Simulation summary

amorphous In2O3, reaction In-O + H2 → In-H + H-O of one molecule with one In-O bond, at one 2.23 Å bond picked as typical, with the attacked In bonded to 6 O, and the leaving O to 4 In at angles of 101°, 103° and 114° to the bond
functional: rev-vdW-DF2 on r2SCAN+rVV10 geometries
remark: the same calculation in r2SCAN+rVV10 missed its lab check on reaction energies; a learned potential made the glass; other bonds change too; the search is unsure in glasses with a metal; reducing the cations instead may be far more favourable
energy of reaction from the separated gas molecule and glass, negative when energetically favored: 1.13 eV

MoF5 adsorbed on Si-terminated tetragonal MoSi2(112) precovered with 14.5 F per nm², 1.24 nm² cell
functional: rev-vdW-DF2
remark: this method missed its lab check on clean surfaces; the surface itself rearranges; the layer rearranges into a lower form than its reference; an adsorbed state may be short-lived; it may split as it lands; the layer has a lower arrangement that the search missed; may include a further rebuilding of the surface
ΔE$_{ads}$ (negative for stable adsorption): -0.72 eV

a-InGaO (In:Ga = 1:5), O atom (bonded to 3 Ga at 1.85 to 1.89 Å) (the higher in coupling of 2 such), pristine, quenched model 4
functional: LAK on r2SCAN geometries
remark: such values missed their lab check; a learned potential made the glass
C_Q(¹⁷O): 6.33 MHz

alpha-Al$_2$O$_3$ (No. 167), Re$_{\mathrm{Al}}$, net magnetization 3 μB (q = +1), 2 μB (q = 0)
functional: DD-r2SCAN
remark: such values missed their lab check
classical (Franck-Condon) emission energy for radiative electron capture at charge +1: 3.22 eV
vertical photoionisation energy for electron release from charge state 0: 5.49 eV
vertical PL energy, valence band hole captured by the defect at q = 0: 4.66 eV
vertical excitation energy from the VBM to the defect level, initial charge state +1: 6.93 eV

low-cristobalite SiO$_2$(101) surface with 4.9 F per 100 Å², etch step (*O)SiF3 + ClF3(g) → *OClF2 + SiF4(g) (ClF3 breaking the last Si-O back bond; once the site has reacted with 2 HF), cell area 1.63 nm²
functional: r2SCAN+rVV10
remark: not checked against measurements
binding energy of the reactant to the surface (negative if bound): -0.51 eV
energy of reaction for the most favourable site examined, with reactants and products at infinite separation: -0.67 eV

amorphous mixed oxide of indium, gallium and zinc in the atomic proportions 10:1:1, In atom (bonded to 6 O; 2.99 Å from the defect) at interstitial H (charge +1; as a hydroxyl; nearest metals In at 2.8 Å, In at 2.9 Å, In at 2.9 Å, In at 3.0 Å and In at 3.0 Å)
functional: HSE06 on r2SCAN geometries
remark: such values missed their lab check, which had only other elements; a learned potential made the glass; includes a lasting rearrangement of the glass
nuclear quadrupole interaction constant C_Q(¹¹⁵In): -149 MHz

cubic CdMg$_3$Te$_4$ (No. 215), P$_{\mathrm{Mg}}$, ordered alloy
functional: DD-RSH-CAM
nearest-neighbor P-Te distance (charge state +3): 2.50 angstrom
off-center displacement of P (charge state +3): 0.03 angstrom
nearest-neighbor P-Te distance (charge state +2): 2.60 angstrom
off-center displacement of P (charge state +2): 0.02 angstrom
nearest-neighbor P-Te distance (charge state +1): 2.69 angstrom
off-center displacement of P (charge state +1): 0.01 angstrom

hydrogen-terminated 4H-SiC (0001) with bilayer-height steps, reaction SiH4(g) + H* → SiH3* + H2(g) (exchange with a surface group; the molecule's Si atom gives one of its own H atoms to the leaving group, and takes the surface's) at a surface C atom at a step's edge, 2.62 nm² supercell
functional: r2SCAN+rVV10
remark: not checked against measurements; a higher saddle may lie on the way; the saddle covers only a later part of the step; the saddle covers only part of the step
energy barrier of the reverse surface reaction, from adsorbed products: 2.73 eV

trigonal Al$_3$Ni$_2$ (No. 164), freestanding 1.8-nm-thick (10$\bar{1}$0)-oriented thin film, 16 atomic layers, symmetric Al termination
functional: RPBE on rescaled r2SCAN geometries
remark: this method missed its lab check on elements' work functions
electron work function: 3.92 eV

a-GaZnO (Ga:Zn = 5:1), O atom (bonded to 3 Ga; 3.21 Å from the defect) at an O vacancy with one H 4.0 Å away (charge +1; as H on metal; the missing O was bonded to 3 Ga; the metals nearest to the vacant site are Ga at 1.7 Å, Ga at 2.1 Å, Ga at 2.4 Å, Ga at 3.0 Å and Ga at 3.4 Å)
functional: HSE06 on r2SCAN geometries
remark: such values missed their lab check; a learned potential made the glass; includes a lasting rearrangement of the glass
C_Q(¹⁷O): 4.64 MHz

Ge monovacancy near the interface between Al$_2$O$_3$ and Ge(001), 4-fold Ge-coordinated site in Ge, 3.3 Å away from interface 1, where the upper Ge(001) face meets Al$_2$O$_3$
functional: HISS
remark: one site in one model; one charge is only metastable; not converged with the cell's size; the same calculation in HSE06 missed its lab check
thermodynamic charge-state transition energy (-3/-4) from the top of the germanium valence band: 1.24 eV

monoclinic HfO$_2$ (No. 14), Sc$_{\mathrm{Hf}}$–Cu$_{\mathrm{i}}$, most favourable atomic arrangement for each defect charge
functional: DD-r2SCAN
remark: not checked against measurements
lowest principal value of the force dipole tensor at defect charge q = 0 (positive when it dilates the crystal): 2.5 eV
second-largest principal component of the elastic dipole tensor for charge state 0 (positive if the defect expands the lattice): 5.4 eV
largest principal value of the elastic dipole tensor in charge state 0 (positive for lattice expansion): 11.1 eV

YAG (Y3Al5O12) (Ia-3d), Ti on Al's site, on the 16a site with 6 O neighbours at a mean 1.92 Å
functional: DD-RSH-CAM
remark: a charge may not be stable; the carriers may be the host's own; this method missed its lab check
lowest thermodynamically stable charge state: -2 e

Cl transport along the Σ9 (114)[1$\bar{1}$0] symmetric tilt GB in bcc Mo
functional: r2SCAN
remark: this method missed its lab check
energy of Cl in the substitutional position above its ground-state configuration there: 0.56 eV
energy of the Cl_Mo–v_Mo pair above the most favourable Cl configuration there: 1.47 eV
ΔE$_{int}$ for Cl (interstitial or interstitialcy, relative to the most stable Cl state there): 0.00 eV

reaction IrCp(CO)2* → Ir(CO)2* + (Cp)* on Ir(111) precovered with 5.6 CO per nm², supercell area of 1.61 nm²
functional: harmonic transition-state theory on rev-vdW-DF2
remark: this method missed its lab check on clean surfaces' barriers; an adsorbate's ring lies on the surface, and has nearly left its metal; may be too fast, as any rise to the separated fragments isn't counted
log10 k$_f$(200 °C) in s⁻¹: 7.6
log10 k$_f$(300 °C) in s⁻¹: 8.6
log10 k$_f$(400 °C) in s⁻¹: 9.2

amorphous InGaZnO$_4$ with a surface OH density of 6.9 nm⁻², band of the symmetric Zr-O stretch of OH bonded to In and Zr (one mode per cell) at the reacting site after the step O-ZrCl3* + H2O → O-ZrCl2(OH)* + HCl (earlier: ZrCl4 binds at O-H and loses Cl as HCl), 1.2 nm² surface cell
functional: r2SCAN+rVV10
remark: such values missed their lab check in r2SCAN+rVV10; one small patch, and a learned potential made the glass; other bonds also changed, which the equation doesn't show; the product may have lower forms; less sure, as it couples to atoms that were held
harmonic frequency ω: 548 cm^-1
harmonic wavenumber ν̃ of the deuterated analogue (D instead of H): 529 cm^-1

clean Si(001)-2×1, gain peak (mostly the Ge-H stretch of GeH2 bonded to Ge) in the infrared difference spectrum (after less before, reacting groups only, field normal to the surface, 20 cm-1 line width) of the step Ge2H6(g) → Ge2H5* + H* (at the two atoms of one dimer (bare Si and bare Ge)), 2.4 nm² cell
functional: r2SCAN+rVV10
remark: not checked against measurements; the product may have lower forms
IR band strength gained per cell, quoted for a single line with the same peak height: 6.1 km/mol

cubic Y$_2$O$_3$ (No. 206), Hf$_{\mathrm{Y}}$–O$_{\mathrm{i}}$, defect charge -1, Y site with CN = 6, host d(Y–O) = 2.25–2.33 Å
functional: r2SCAN
remark: such values missed their lab check
O 1s XPS binding energy shift from the pristine host (initial-state approximation, one atom 1.0 Å away from the defect center): -0.82 eV
initial-state O 1s core-level binding energy shift relative to the pristine crystal, averaged over 2 atoms at 2.1 Å from the defect center (lower value of 2 inequivalent site types at that distance): -0.30 eV
initial-state O 1s core-level shift (CLS, binding-energy scale) from pristine bulk for one atom in the shell 2.1 Å from the defect center, higher in value of the shell's 2 site classes: -0.18 eV
O 1s XPS binding energy shift from the pristine host (initial-state approximation, one atom 2.7 Å away from the defect center): 0.00 eV
O 1s XPS binding energy shift from the pristine host (initial-state approximation, one atom 3.0 Å away from the defect center): -0.11 eV
O 1s XPS binding energy shift from the pristine host (initial-state approximation, one atom 3.3 Å away from the defect center): -0.45 eV

polar o-phase (Pca21) Hf$_{0.5}$Zr$_{0.5}$O$_2$ (010) film with 6 layers of metal ions and vacuum on both sides, polarization parallel to c, Hf–Zr alternating plane stacking, 2 by 1 cell, uncovered surfaces, 1 Sr for Hf with 1 O vacancy per 53 Å² of cell area, dopants mid-slab
functional: one-shot HSE06 on r2SCAN+rVV10 orbitals and geometries
remark: not checked against measurements; includes a lasting rearrangement of the host; the k-mesh can miss a band edge
ionization energy of the surface with the higher vacuum level: 8.83 eV
ionisation potential referenced to the lower of the two faces' vacuum levels: 7.54 eV
depth of the conduction band minimum below the higher of the two surface vacuum levels: 4.35 eV
electron affinity relative to the lower of the film's two vacuum levels: 3.06 eV
calculated electronic band gap (counting any surface states): 4.48 eV

orthorhombic Si$_2$CN$_4$ (No. 41), Mo$_{\mathrm{Si}}$
functional: r2SCAN
remark: this charge state isn't settled
nearest-neighbor Mo-N distance (charge state -2): 2.03 angstrom
off-center displacement of Mo (charge state -2): 0.74 angstrom

amorphous phase of ZrO$_2$, reaction Zr-O + CH3OH → Zr-OCH3 + H-O of one molecule with one Zr-O bond, at one 2.18 Å Zr–O bond chosen for a low-energy product, with the attacked Zr bonded to 6 O and the leaving O bonded to 4 Zr at 100°, 103° and 106° to the bond
functional: transition-state theory on r2SCAN+rVV10
remark: not checked against measurements; a learned potential made the glass; other bonds change too; may be several orders of magnitude too high; the search is unsure in glasses with a metal; the attacked bond doesn't fully break; no tunnelling or back reaction
common logarithm of the rate constant in s⁻¹ at T = 25 °C, given a molecule neighboring the bond: -9.4
log10 of the reaction rate per bond in s⁻¹ at 25 °C, in equilibrium with the gas at 1 bar: -25.5

Zn on Hf's site near the interface of amorphous HfO2 on amorphous In3GaZn2O8, 0.9 Å into the amorphous HfO2 from interface 2, at a site bonded to 8 O, Fermi level at the VBM of amorphous In3GaZn2O8, against hcp Zn and hcp Hf
functional: r2SCAN
remark: one site in one model; not checked against measurements
formation energy for a defect charge of -1: 10.09 eV
formation energy for a defect charge of -2: 10.72 eV

the aqueous oxidation of the Si-H bond of SiH(CH3)2-H (a cluster model of hydrogen-rich SiC or SiCO) by H2O2, 3 further explicit waters, etchant at 1 mol/L, one-step oxidation
functional: ωB97M-V/C-PCM//B3LYP-D4
remark: this method missed its lab check
ΔG(separated reactants → reactant complex) at 25 °C: 36.9 kJ/mol
relative free energy of the TS (Si-H and O-O cleavage with Si-O and H-O formation, separated reactants = 0, 25 °C): 151.3 kJ/mol
ΔG$_{PC}$ relative to isolated reactants (T = 25 °C): -412.5 kJ/mol

GaP (F-43m), recoiling Ga atom, bonded to 4 P, 144-atom cell at 0 K, kicked along [-1 -0.72 0.65], 11° from pointing at a bonded neighbour, on a line that passes 0.5 Å from the P atom 2.3 Å ahead, one trajectory after a recoil of 17.2 eV
functional: RPBE on r2SCAN geometries
remark: not checked against measurements
highest potential energy of any trajectory frame, referenced to the ideal crystal: 13.56 eV